DFT (PBEsol) predicts that Ni2ZnGa [P4/mmm] has a bulk modulus K of 173 GPa.

PET-OMAD-S (machine-learned potential) predicts that ZrTiNbN3 [Imm2] has a bulk modulus K of 262 GPa.

SevenNet-0+D3(BJ) (machine-learned potential) predicts that HfZrSn2S8 [Pm] has a bulk modulus K of 38 GPa.

DFT (PBEsol) gives GaAl3Sb2As2 [Amm2] a bulk modulus K of 61 GPa.

PET-OMat-S (machine-learned potential) gives PdNiGe2 [P21/m] a bulk modulus K of 124 GPa.

PET-MAD-S 1.6 (machine-learned potential) gives In3Ga3Al2Sb8 [Cm] a bulk modulus K of 46 GPa.

MEAM (force field) predicts that Si7C [P-43m] has a bulk modulus K of 109 GPa.

DFT (PBEsol) gives Sc5GaN6 [P-62m] a bulk modulus K of 173 GPa.

MACE-MPA-0 (machine-learned potential) predicts that ScAlIn2O6 [R3] has a bulk modulus K of 170 GPa.

PBEsol+D3 predicts that Zn4S3O [P-43m] has a bulk modulus K of 105 GPa.

PET-OMat-S (machine-learned potential) gives InGaSb2 [Cm] a bulk modulus K of 39 GPa.

r2SCAN meta-GGA gives Pd [Fm-3m] a bulk modulus K of 187 GPa. As measured, it has a bulk modulus of 180 GPa (fcc).

DFT (PBEsol) gives Zn3SSeTe [P3m1] a bulk modulus K of 63 GPa.

r2SCAN meta-GGA gives In4P3N [P-43m] a bulk modulus K of 80 GPa.

PET-OMat-S+D3(BJ) (machine-learned potential) gives In3GaSe4 [Pm] a bulk modulus K of 28 GPa.

MACE-MPA-0 (machine-learned potential) gives SrPbNb2O6 [Fm-3m] a bulk modulus K of 171 GPa.

DFT (PBE) predicts that Al4As2PSb [Cm] has a bulk modulus K of 65 GPa.

PET-OMat-S (machine-learned potential) predicts that Sn4S5Te2Se [Cm] has a bulk modulus K of 34 GPa.

MACE-MPA-0 (machine-learned potential) predicts that In2Ga3As3Sb2 [Cm] has a bulk modulus K of 50 GPa.

SevenNet-l3i5 (machine-learned potential) gives W2MoSi6 [C222] a bulk modulus K of 209 GPa.

DFT (PBEsol) gives Mg2InGa3O8 [R-3m] a bulk modulus K of 164 GPa.

vdW-DF-C09 predicts that CsRbHfF6 [P3m1] has a bulk modulus K of 37 GPa.

PET-MAD-S 1.6 (machine-learned potential) predicts that In3GaSb4 [P-43m] has a bulk modulus K of 44 GPa.

DFT (PBEsol) gives CuIn4 [Ccce] a bulk modulus K of 54 GPa.